DFT results

1. Ir8Pt in I4/mmm, (100) surface, 8.1 Å film: hybrid DFT (HSE06) density of states within about 0.2 eV of the Fermi level 0.913 states/eV per atom